[r2SCAN meta-GGA] Sn on In's site with added H near the interface of amorphous Al2O3 on bixbyite In2O3(001), 0.9 Å into the bixbyite In2O3 from interface 1 (remark: one site in one model; one charge is only metastable; the passivant doesn't stay bonded at the defect; its depth differs with its charge; the same calculation in HSE06 missed its lab check): ε(+2/+1) relative to the valence band maximum of bixbyite In2O3 = 4.52 eV